Computed values

- decomposition of surface-bound CH2C to surface CH2 and a C adatom on Si-terminated tetragonal MoSi2(112): RPBE//rev-vdW-DF2 (remark: the surface itself rearranges; the saddle has no imaginary mode on a rigid slab) forward barrier Ea,fwd, referenced to the adsorbed reactant 1.33 eV
- elementary step CH2CCHC(CH2)O* → CH2CCHCCH2* + O* on the Al/Cu-terminated η2-CuAl(001) surface, with cell axes ordered b < c < a: rev-vdW-DF2 (remark: this method missed its lab check; a much lower path may exist) forward barrier Ea,fwd, referenced to the adsorbed reactant 1.54 eV
- HCOOH* → HCOO* + H* on Mo(110), 1.1 C6H5CH3 per nm² precoverage, 1.75 nm² cell: RPBE//rev-vdW-DF2 forward barrier Ea,fwd, referenced to the adsorbed reactant 0.61 eV, activation energy of the reverse reaction from the separately adsorbed products 1.75 eV
- dissociation of adsorbed SiH3CH3 into adsorbed SiH2CH3 and adsorbed H on Ni-terminated δ-Ni2Si(100), axes ordered b < a < c, at a PF3 precoverage of 2.9 nm⁻², 1.05 nm² cell: rev-vdW-DF2 (remark: this method missed its lab check on clean surfaces' barriers; it may split as it lands; the layer rearranges into a higher form than its reference, and a lower one may exist) forward barrier Ea,fwd, referenced to the adsorbed reactant 0.26 eV